Calculated properties

a bilayer of ZrSSe (S-Zr-Se from the bottom) in AbC BaC stacking, sites lettered from the bottom, anions in capitals; HSE06 on r2SCAN+rVV10 geometries (remark: not checked against measurements); calculated bandgap energy 1.4 eV
8-formula-unit SrTiO3 perovskite supercell with 4 Na substituted for Sr and 4 Nb for Ti, SQS, no configurational averaging, zero stress, space group: P1; LDA (remark: not checked against measurements); calculated bandgap energy 1.9 eV
bilayer of GaSe-type Ga2SSe (Se-Ga-Ga-S from the bottom) on PtSe2 in AbC BccB stacking, anion positions in capital letters, lowest plane first, strained to remove the lattice mismatch; optB86b-vdW (remark: not checked against measurements); calculated bandgap energy 1.2 eV
(Ba, Ta):HfO2, antipolar orthorhombic Pbca, Ba/(all cations) = 3.12%, Ta/(all cations) = 6.25%, fully relaxed, single Hf29Ta2BaO64 SQS; HSE06 on r2SCAN+rVV10 geometries (remark: not checked against measurements); calculated bandgap energy (counting any defect levels) 4.9 eV
bilayer of GaSe-type Ga2SSe (Se-Ga-Ga-S from the bottom) on HfS2 in AbC AccA stacking, anion positions in capital letters, lowest plane first, strained to remove the lattice mismatch; r2SCAN+rVV10 (remark: not checked against measurements); calculated bandgap energy 1.0 eV
HfO2:S in the polar Pca21 orthorhombic phase, 3.12% anion-site substitution, relaxed lattice, Hf32O62S2 simulation cell; r2SCAN+rVV10 (remark: not checked against measurements); calculated bandgap energy (counting any defect levels) 3.3 eV
tetragonal (P42/nmc) Hf0.75Zr0.25O2 with Ge on 6.25% of the cation sites, stress-free, one quasi-random Hf23Zr7Ge2O64 cell; PBEsol (remark: not checked against measurements; the tetragonal cell is distorted, and is tetragonal only on average); calculated bandgap energy (counting any defect levels) 4.2 eV
charge-compensated Zn-doped tetragonal Hf0.5Zr0.5O2 (P42/nmc) with Zn on 3.12% of cation sites and vacancies on 1.56% of O sites, epitaxially strained to the (001) plane of the polar phase at 0% biaxial strain, in its own lowest-energy orientation, single Zr16Hf15ZnO63 SQS; PBEsol (remark: not checked against measurements); calculated bandgap energy (counting any defect levels) 4.1 eV